Relaxed structures from a DFT study of Zr at the coincidence interface of Ir(111) with O-terminated α-quartz SiO2(0001)

They can include metastable forms and reference structures, such as a clean host or a free molecule. Learned potentials proposed many of the starting structures, and made any amorphous part.

A periodic cell (Ir77O48Si20Zr), relaxed in r2SCAN with the first 25 atoms held:
146
Lattice="9.5154 2.3545 0 -6.7967 7.0634 0 0.8996 0.0481 23.8872" pbc="T T T"
Ir -0.681 1.996 0.01
Ir 1.991 2.03 0.013
Ir 4.711 2.02 0.024
Ir 7.373 2.006 0.012
Ir -2.09 4.313 0.049
Ir -0.788 6.667 0.036
Ir 4.712 6.738 0.035
Ir 0.621 4.396 0.058
Si 3.661 5.939 20.969
Si 1.976 1.242 21.064
Si 6.921 3.018 21.11
Si -1.114 5.531 21.125
O 3.867 4.544 21.793
O -5.101 6.904 21.824
O 6.925 4.425 21.892
O 2.847 6.952 21.947
O -1.066 4.178 21.991
O 1.692 2.418 22.22
O -1.355 6.789 22.16
O 6.952 1.861 22.285
Ir 4.201 4.455 23.779
Ir -5.232 6.776 23.821
Ir 6.935 4.45 23.862
Ir -2.529 6.747 23.866
Ir 2.864 6.812 23.873
Ir 3.322 1.264 2.135
Ir 4.669 3.622 2.118
Ir 7.408 3.621 2.12
Ir -4.828 5.98 2.139
Ir 0.618 5.977 2.129
Ir 1.974 8.331 2.118
Ir 0.61 1.248 2.194
Ir -0.747 3.608 2.208
Ir 1.982 3.615 2.189
Ir -2.12 5.945 2.21
Ir 3.314 5.968 2.157
Ir 6.027 5.951 2.174
Ir -0.755 8.32 2.22
Ir 1.942 0.47 4.373
Ir -2.132 2.828 4.366
Ir 0.588 2.823 4.419
Ir 3.308 2.823 4.37
Ir 6.023 2.829 4.392
Ir 8.743 2.83 4.369
Ir -3.491 5.198 4.387
Ir -0.771 5.192 4.393
Ir 1.963 5.183 4.394
Ir 4.663 5.177 4.386
Ir -2.127 7.545 4.402
Ir 0.592 7.539 4.369
Ir 3.304 7.535 4.391
Ir -0.781 2.064 6.624
Ir 1.948 2.059 6.627
Ir 4.655 2.067 6.608
Ir 7.36 2.066 6.618
Ir -2.142 4.405 6.613
Ir 0.574 4.414 6.61
Ir 3.291 4.413 6.611
Ir 6.006 4.41 6.6
Ir -6.227 6.772 6.596
Ir -3.49 6.771 6.626
Ir -0.779 6.774 6.592
Ir 1.921 6.768 6.607
Ir 4.653 6.77 6.606
Ir 0.555 1.301 8.794
Ir -4.885 6.011 8.769
Ir -2.169 6.005 8.847
Ir 0.541 5.992 8.826
Ir 3.229 5.974 8.802
Ir 6.006 5.977 8.767
Ir 1.858 8.35 8.817
Ir 3.286 1.29 8.894
Ir -0.814 3.625 8.851
Ir 1.906 3.614 8.893
Ir 4.653 3.635 8.851
Ir 7.324 3.608 8.873
Ir -0.824 8.365 8.892
Ir 8.707 2.816 10.945
Ir 4.636 5.309 10.905
Ir 3.226 7.571 10.886
Ir 1.875 0.535 10.997
Ir -2.199 2.897 10.988
Ir 0.473 2.87 11.037
Ir 3.318 2.858 11.01
Ir -3.529 5.229 10.951
Ir -0.832 5.24 10.958
Ir 1.919 5.189 10.98
Ir 0.545 7.573 11.035
Ir -2.192 7.547 11.056
Zr 5.983 3.15 12.025
O 0.445 0.117 12.615
O 4.986 6.85 12.613
O 2.047 5.156 12.919
O -0.04 2.71 12.981
O 3.987 2.991 12.98
O 0.718 7.498 13.026
O 6.61 4.893 13.111
O -2.215 7.528 13.097
Si 0.151 1.302 13.735
Si 1.167 6.163 13.824
Si 5.822 6.151 13.846
Si 4.489 1.788 13.985
O 5.997 2.507 14.216
O -0.11 5.352 14.405
O 1.516 1.468 14.543
O -2.692 4.848 14.553
O 8.493 3.098 14.719
O 4.693 5.657 14.88
O 2.151 6.584 15.043
O 3.872 1.583 15.45
Si 7.071 2.826 15.441
Si -1.335 5.131 15.412
Si 3.389 5.893 15.812
Si 2.346 1.202 15.871
O -1.142 3.822 16.347
O 6.706 4.141 16.317
O -4.651 6.738 16.301
O 2.954 4.456 16.395
O -1.393 6.419 16.401
O 0.137 8.609 16.395
O 3.729 6.879 17.033
O 1.862 2.162 17.06
Si -2.037 2.855 17.285
Si -0.585 7.488 17.323
Si 4.101 8.354 17.524
Si 2.43 3.563 17.634
O 2.81 9.183 18.02
O 0.648 6.814 18.118
O 6.401 6.028 18.169
O -1.044 2.095 18.277
O -1.671 8.115 18.346
O 1.224 4.293 18.415
O 3.668 3.24 18.607
O -4.38 5.92 18.746
Si 9.206 3.277 19.079
Si 1.237 5.732 19.159
Si 4.462 2.089 19.405
Si -3.504 4.716 19.357
O 2.778 5.956 19.602
O 0.985 1.518 19.826
O -2.174 5.412 19.931
O 8.21 2.697 20.197
O 5.634 2.836 20.191
O 3.48 1.354 20.461
O 0.34 5.767 20.482
O 5.162 6.391 20.538

A slab (Ir77O48Si20Zr), relaxed in r2SCAN with the first 25 atoms held:
146
Lattice="9.5154 2.3545 0 -6.7967 7.0634 0 0 0 35.48" pbc="T T F"
Si 3.661 5.939 15.06
Si 1.976 1.242 15.155
Si 6.921 3.018 15.202
Si -1.114 5.531 15.216
O 3.867 4.544 15.885
O -5.101 6.904 15.916
O 6.925 4.425 15.984
O 2.847 6.952 16.038
O -1.066 4.178 16.082
O 1.692 2.418 16.311
O -1.355 6.789 16.251
O 6.952 1.861 16.377
Ir 4.201 4.455 17.87
Ir -5.232 6.776 17.913
Ir 0.219 2.044 17.989
Ir 2.89 2.078 17.992
Ir 5.61 2.068 18.002
Ir 8.272 2.054 17.991
Ir -3.903 4.432 18.013
Ir -1.19 4.361 18.028
Ir 1.52 4.444 18.036
Ir 6.935 4.45 17.953
Ir -2.529 6.747 17.958
Ir 0.112 6.715 18.015
Ir 2.864 6.812 17.964
O -1.039 1.631 6.5
O 3.728 2.915 6.501
O -4.229 4.861 6.527
O 0.68 6.341 6.508
O -1.399 2.829 7.514
O -4.852 6.01 7.457
O 0.125 7.461 7.523
O 3.144 3.933 7.604
Si -0.587 1.525 8.051
Si 4.141 2.726 8.055
Si -3.879 4.88 8.108
Si 0.962 6.187 8.094
O 0.942 1.607 8.49
O 5.607 3.06 8.579
O -2.446 5.327 8.647
O 2.395 6.427 8.743
O 3.526 1.544 8.962
O 0.174 5.121 9.009
O 8.185 2.907 9.091
O 4.988 6.159 9.127
Si 2.059 1.34 9.616
Si 6.705 2.781 9.726
Si -1.277 5.021 9.712
Si 3.525 6.045 9.822
O -4.831 6.916 10.246
O -1.457 3.533 10.309
O -0.257 8.36 10.317
O 3.297 4.566 10.438
O 1.865 2.393 10.827
O 6.532 3.852 10.932
O -1.368 6.075 10.934
O 3.447 7.107 11.033
Si -2.211 2.787 11.53
Si -5.529 6.186 11.521
Si -0.685 7.406 11.543
Si 2.509 3.679 11.555
O -6.775 7.065 12.049
O 1.281 4.5 12.217
O -3.248 3.761 12.28
O 0.668 7.04 12.353
O -1.777 8.106 12.489
O -1.098 2.329 12.597
O 3.567 3.22 12.681
O -4.462 6.012 12.727
Si -0.341 1.057 13.213
Si 1.255 5.793 13.2
Si -3.583 4.847 13.437
Si 4.417 2.132 13.512
O 2.785 5.936 13.696
O 1.01 1.568 13.916
O -2.245 5.497 14.062
O 8.233 2.719 14.317
O 5.637 2.868 14.254
O 0.323 5.649 14.5
O 3.489 1.397 14.612
O 5.119 6.504 14.638
Ir -1.185 1.297 20.096
Ir 4.239 1.307 20.115
Ir 5.587 3.658 20.105
Ir -3.908 6.013 20.122
Ir 1.523 6.013 20.11
Ir 4.229 6.014 20.138
Ir 2.893 8.372 20.094
Ir 1.534 1.281 20.174
Ir -2.571 3.625 20.157
Ir 0.168 3.636 20.182
Ir 2.901 3.655 20.163
Ir -1.206 5.981 20.187
Ir 0.159 8.353 20.212
Ir 0.165 0.5 22.353
Ir -1.198 2.846 22.351
Ir 1.529 2.849 22.393
Ir 4.239 2.849 22.354
Ir 6.962 2.848 22.379
Ir -2.554 5.212 22.374
Ir 0.164 5.202 22.365
Ir 2.887 5.208 22.365
Ir 5.594 5.197 22.375
Ir -3.918 7.557 22.359
Ir -1.191 7.565 22.39
Ir 1.526 7.557 22.353
Ir 4.239 7.558 22.381
Ir 0.17 2.068 24.608
Ir 2.879 2.07 24.615
Ir 5.598 2.07 24.609
Ir 8.323 2.072 24.6
Ir -3.916 4.419 24.594
Ir -1.208 4.425 24.578
Ir 1.523 4.414 24.61
Ir 4.255 4.424 24.577
Ir 6.973 4.42 24.594
Ir -5.275 6.761 24.572
Ir -2.562 6.785 24.598
Ir 0.166 6.772 24.601
Ir 2.877 6.765 24.593
Ir -1.173 1.295 26.816
Ir 4.223 1.294 26.813
Ir -2.559 3.643 26.784
Ir 5.599 3.649 26.787
Ir -3.918 5.987 26.79
Ir -1.201 5.987 26.785
Ir 1.524 5.97 26.808
Ir 4.244 5.992 26.799
Ir 0.166 8.346 26.82
Ir 2.892 8.344 26.78
Ir 1.525 1.301 26.863
Ir 0.18 3.628 26.854
Ir 2.866 3.628 26.869
Ir 0.11 0.464 28.979
Ir -1.26 2.831 28.977
Ir 4.303 2.82 28.979
Ir 6.981 2.86 28.988
Ir -2.529 5.183 28.97
Ir 5.57 5.201 28.972
Ir 0.164 5.269 28.978
Ir 2.896 5.276 28.983
Ir -3.86 7.513 28.981
Ir 1.522 7.542 28.986
Ir -1.208 7.572 28.986
Ir 4.254 7.593 28.973
Zr 1.526 2.851 29.3

A slab (Ir77O48Si20Zr), relaxed in r2SCAN with the first 25 atoms held:
146
Lattice="9.5154 2.3545 0 -6.7967 7.0634 0 0 0 35.48" pbc="T T F"
Si 3.661 5.939 15.06
Si 1.976 1.242 15.155
Si 6.921 3.018 15.202
Si -1.114 5.531 15.216
O 3.867 4.544 15.885
O -5.101 6.904 15.916
O 6.925 4.425 15.984
O 2.847 6.952 16.038
O -1.066 4.178 16.082
O 1.692 2.418 16.311
O -1.355 6.789 16.251
O 6.952 1.861 16.377
Ir 4.201 4.455 17.87
Ir -5.232 6.776 17.913
Ir 0.219 2.044 17.989
Ir 2.89 2.078 17.992
Ir 5.61 2.068 18.002
Ir 8.272 2.054 17.991
Ir -3.903 4.432 18.013
Ir -1.19 4.361 18.028
Ir 1.52 4.444 18.036
Ir 6.935 4.45 17.953
Ir -2.529 6.747 17.958
Ir 0.112 6.715 18.015
Ir 2.864 6.812 17.964
O -1.038 1.632 6.499
O 3.73 2.912 6.499
O -4.231 4.864 6.527
O 0.679 6.345 6.508
O -1.4 2.829 7.513
O -4.854 6.011 7.461
O 0.126 7.463 7.525
O 3.146 3.932 7.601
Si -0.587 1.526 8.051
Si 4.142 2.725 8.054
Si -3.88 4.881 8.108
Si 0.962 6.187 8.093
O 0.942 1.609 8.489
O 5.608 3.06 8.578
O -2.446 5.327 8.646
O 2.396 6.424 8.74
O 3.527 1.544 8.961
O 0.174 5.121 9.006
O 8.185 2.908 9.091
O 4.989 6.157 9.126
Si 2.06 1.341 9.616
Si 6.706 2.781 9.725
Si -1.277 5.021 9.71
Si 3.526 6.044 9.821
O -4.831 6.916 10.246
O -1.457 3.533 10.307
O -0.256 8.361 10.317
O 3.299 4.565 10.437
O 1.865 2.393 10.827
O 6.532 3.852 10.931
O -1.367 6.075 10.933
O 3.447 7.107 11.031
Si -2.21 2.788 11.529
Si -5.529 6.185 11.521
Si -0.685 7.406 11.543
Si 2.509 3.679 11.554
O -6.775 7.064 12.049
O 1.282 4.502 12.216
O -3.247 3.761 12.279
O 0.667 7.041 12.355
O -1.779 8.106 12.487
O -1.097 2.329 12.595
O 3.567 3.22 12.681
O -4.463 6.011 12.726
Si -0.341 1.057 13.213
Si 1.255 5.794 13.2
Si -3.583 4.847 13.436
Si 4.417 2.133 13.512
O 2.785 5.937 13.696
O 1.009 1.569 13.916
O -2.246 5.497 14.062
O 8.233 2.719 14.317
O 5.638 2.867 14.254
O 0.323 5.648 14.5
O 3.489 1.397 14.612
O 5.119 6.504 14.637
Ir -1.187 1.298 20.094
Ir 4.238 1.305 20.113
Ir 5.588 3.658 20.105
Ir -3.913 6.013 20.118
Ir 1.524 6.016 20.108
Ir 4.231 6.01 20.135
Ir 2.892 8.371 20.093
Ir 1.532 1.279 20.179
Ir -2.569 3.629 20.156
Ir 0.165 3.639 20.186
Ir 2.903 3.656 20.168
Ir -1.209 5.982 20.188
Ir 0.159 8.353 20.215
Ir 0.175 0.506 22.336
Ir 4.23 2.858 22.338
Ir 0.162 5.189 22.348
Ir -1.205 2.847 22.355
Ir 6.959 2.848 22.383
Ir 1.529 2.851 22.387
Ir -2.559 5.216 22.378
Ir 2.89 5.215 22.369
Ir 5.597 5.2 22.378
Ir -3.915 7.552 22.365
Ir -1.19 7.564 22.393
Ir 1.526 7.559 22.359
Ir 4.239 7.556 22.386
Ir 0.164 2.074 24.604
Ir 2.879 2.065 24.611
Ir 5.593 2.074 24.591
Ir 8.329 2.079 24.583
Ir -3.917 4.421 24.61
Ir -1.199 4.417 24.612
Ir 1.529 4.421 24.604
Ir 4.24 4.424 24.612
Ir 6.959 4.41 24.607
Ir -5.271 6.776 24.605
Ir -2.547 6.781 24.612
Ir 0.166 6.766 24.581
Ir 2.874 6.785 24.606
Ir -1.18 1.296 26.816
Ir 1.49 1.286 26.816
Ir 4.226 1.292 26.813
Ir -2.574 3.609 26.809
Ir 2.898 3.61 26.82
Ir 0.182 3.667 26.81
Ir 5.595 3.655 26.824
Ir -3.881 5.994 26.817
Ir -1.203 5.984 26.825
Ir 1.525 5.979 26.806
Ir 4.219 6.023 26.827
Ir 2.897 8.347 26.818
Zr 0.164 8.349 26.901
Ir 0.143 0.492 28.995
Ir 4.263 2.838 28.994
Ir -1.184 2.869 28.975
Ir 1.523 2.859 28.981
Ir -2.561 5.195 28.986
Ir 0.169 5.23 28.993
Ir 2.887 5.192 28.979
Ir 5.594 5.226 28.986
Ir -3.932 7.565 28.978
Ir 4.26 7.568 28.99
Ir 6.962 2.873 29.066
Ir -1.208 7.556 29.065
Ir 1.539 7.555 29.063

A slab (Ir78O48Si20Zr), relaxed in r2SCAN with the first 25 atoms held:
147
Lattice="9.5154 2.3545 0 -6.7967 7.0634 0 0 0 35.48" pbc="T T F"
Si 3.661 5.939 15.06
Si 1.976 1.242 15.155
Si 6.921 3.018 15.202
Si -1.114 5.531 15.216
O 3.867 4.544 15.885
O -5.101 6.904 15.916
O 6.925 4.425 15.984
O 2.847 6.952 16.038
O -1.066 4.178 16.082
O 1.692 2.418 16.311
O -1.355 6.789 16.251
O 6.952 1.861 16.377
Ir 4.201 4.455 17.87
Ir -5.232 6.776 17.913
Ir 0.219 2.044 17.989
Ir 2.89 2.078 17.992
Ir 5.61 2.068 18.002
Ir 8.272 2.054 17.991
Ir -3.903 4.432 18.013
Ir -1.19 4.361 18.028
Ir 1.52 4.444 18.036
Ir 6.935 4.45 17.953
Ir -2.529 6.747 17.958
Ir 0.112 6.715 18.015
Ir 2.864 6.812 17.964
O -1.038 1.632 6.499
O 3.728 2.915 6.501
O -4.232 4.861 6.527
O 0.682 6.342 6.507
O -1.399 2.829 7.513
O -4.855 6.009 7.459
O 0.127 7.461 7.521
O 3.144 3.934 7.604
Si -0.587 1.526 8.05
Si 4.141 2.727 8.055
Si -3.88 4.88 8.107
Si 0.963 6.186 8.092
O 0.942 1.608 8.489
O 5.608 3.06 8.578
O -2.447 5.326 8.645
O 2.395 6.426 8.742
O 3.526 1.545 8.962
O 0.173 5.121 9.006
O 8.185 2.908 9.091
O 4.988 6.157 9.126
Si 2.059 1.341 9.616
Si 6.705 2.781 9.725
Si -1.277 5.021 9.71
Si 3.526 6.044 9.821
O -4.831 6.916 10.246
O -1.457 3.533 10.307
O -0.256 8.361 10.317
O 3.298 4.566 10.437
O 1.864 2.393 10.828
O 6.532 3.852 10.931
O -1.367 6.075 10.932
O 3.447 7.107 11.032
Si -2.21 2.788 11.529
Si -5.529 6.186 11.521
Si -0.685 7.406 11.542
Si 2.509 3.679 11.554
O -6.774 7.064 12.049
O 1.282 4.501 12.217
O -3.247 3.761 12.279
O 0.668 7.04 12.354
O -1.778 8.106 12.487
O -1.097 2.329 12.595
O 3.567 3.22 12.681
O -4.462 6.012 12.726
Si -0.341 1.057 13.213
Si 1.255 5.794 13.2
Si -3.583 4.847 13.436
Si 4.417 2.132 13.512
O 2.784 5.937 13.696
O 1.009 1.569 13.916
O -2.246 5.497 14.062
O 8.233 2.719 14.317
O 5.638 2.867 14.254
O 0.323 5.648 14.5
O 3.489 1.397 14.611
O 5.119 6.503 14.637
Ir -1.186 1.299 20.098
Ir 4.24 1.302 20.116
Ir 5.589 3.661 20.108
Ir -3.911 6.013 20.118
Ir 1.523 6.013 20.11
Ir 4.231 6.011 20.134
Ir 2.893 8.37 20.096
Ir 1.534 1.279 20.175
Ir -2.566 3.633 20.155
Ir 0.164 3.637 20.183
Ir 2.903 3.655 20.164
Ir -1.209 5.979 20.192
Ir 0.158 8.354 20.213
Ir 0.165 0.499 22.353
Ir -1.203 2.845 22.354
Ir 1.532 2.85 22.38
Ir 6.961 2.847 22.381
Ir 4.242 2.851 22.353
Ir -2.559 5.213 22.388
Ir 0.166 5.201 22.366
Ir 2.891 5.209 22.363
Ir 5.594 5.198 22.375
Ir -3.918 7.556 22.36
Ir -1.186 7.564 22.395
Ir 1.528 7.556 22.355
Ir 4.239 7.555 22.384
Ir 0.168 2.066 24.598
Ir 2.886 2.063 24.604
Ir 5.601 2.068 24.608
Ir 8.321 2.072 24.601
Ir -3.909 4.424 24.598
Ir -1.203 4.42 24.596
Ir 1.521 4.421 24.599
Ir 4.246 4.422 24.602
Ir 6.972 4.426 24.588
Ir -5.274 6.763 24.587
Ir -2.554 6.767 24.597
Ir 0.16 6.782 24.592
Ir 2.883 6.775 24.596
Ir -1.193 1.286 26.802
Ir 1.539 1.284 26.795
Ir 4.235 1.286 26.793
Ir -2.561 3.636 26.818
Ir 0.175 3.642 26.793
Ir 2.883 3.636 26.818
Ir 5.593 3.65 26.792
Ir -3.918 5.997 26.828
Ir -1.183 5.99 26.822
Ir 1.521 5.982 26.784
Ir 4.241 5.979 26.807
Ir 0.164 8.35 26.823
Ir 2.884 8.344 26.8
Ir 0.165 0.488 28.973
Ir -1.201 2.847 28.978
Ir 6.972 2.864 28.98
Ir -2.55 5.212 28.981
Ir 0.159 5.199 28.987
Ir 5.609 5.216 28.992
Ir -1.191 7.549 28.983
Ir -3.903 7.557 28.992
Ir 1.521 7.567 28.976
Ir 4.245 7.568 28.984
Ir 1.449 2.802 29.061
Ir 4.329 2.81 29.055
Ir 2.877 5.3 29.059
Zr 2.887 3.63 30.926
